First-principles data

trigonal Cu2Al3 in P-3m1, #164, +0.8% (0001) biaxial strain by PBE (remark: without LO-TO splitting) => top zone-centre optical mode 341 cm^-1
hcp Ni in P63/mmc, #194 by r2SCAN => lowest zone-centre optic mode frequency (negative when imaginary) 110.7 cm^-1
tetragonal Nb4CrSi3 in I4/mcm, #140 by PBE => average volume per atom 15 Å^3/atom
reidite (ZrSiO4), -2% (100) biaxial strain by r2SCAN => harmonic mean of the directional hole effective masses 1.325 m_0
cubic K2CuAsCl6 in Fm-3m, #225, same cell size and shape as K2CuSbCl6 by PBEsol => ⟨d_NN⟩ 2.737 angstrom, average distance from the As site to its 6 nearest neighbors 2.548 angstrom
monoclinic InGa2AlO6 in Cm, #8 by PBEsol => harmonic mean of the directional hole effective masses 2.979 m_0
monoclinic LuScTa2O8 in C2, #5, -2% (001) biaxial strain by PBE => unit-cell edge length a 6.735 angstrom, b 10.63 angstrom, c-axis lattice parameter 5.026 angstrom, theoretical density 8.554 g/cm³, ⟨d_NN⟩ 1.959 angstrom, shortest O–neighbor distance in the first coordination shell 1.871 angstrom
orthorhombic TlGaTi2S6 in Pmm2, #25 by PBEsol => heat of formation -0.8 eV atom⁻¹
CuPt-ordered GaP0.5As0.5 in R3m, #160 by GFN1-xTB (tight binding) => average volume per atom 23 Å^3/atom
orthorhombic CoAuAg2 in Pmm2, #25, AFM, alternating (100) planes by PBEsol => theoretical density 12.79 g/cm³, ⟨d_NN⟩ 2.722 angstrom
monoclinic In5AlP6 in Cm, #8, under uniaxial strain of +1.5% in the [001] direction by SevenNet-0 (machine-learned potential) => average volume per atom 26 Å^3/atom
2H-WSe2 by PBE => theoretical E_g (direct) 1.519 eV [observed: smallest direct gap = 1.73 eV (2H)]
K8VO6 in Cmc21 by r2SCAN => net spin moment 0.1 μB per atom
trigonal YSc2N3 in P-3m1, #164 by PBE => average volume per atom 13 Å^3/atom
tetragonal Si2GeC in P-4m2, #115, under uniaxial strain of +0.8% in the [110] direction by GFN1-xTB (tight binding) => average volume per atom 16 Å^3/atom
hexagonal Pt3In2 in P63/mmc, #194 by rev-vdW-DF2 (remark: doubtful) => near-Fermi-level density of states (DOS, window half-width ≈ 0.4 eV) 0.207 states/eV per atom